First-principles data

| Crystal | Space group | Theory | Interband ε2 (0.5 eV) | Interband ε2 (0.75 eV) | Interband ε2 (1 eV) | Interband ε2 (1.25 eV) | Interband ε2 (1.5 eV) | Interband ε2 (2 eV) |
|---|---|---|---|---|---|---|---|---|
| LaAu<sub>2</sub>ZnSi | No. 119 | r²SCAN | 30 | 34 | 29 | 27 | 25 | 24 |
| La<sub>3</sub>Ru<sub>2</sub>Ga<sub>7</sub> | No. 65 | r²SCAN | 36 | 34 | 24 | 20 | 20 | 20 |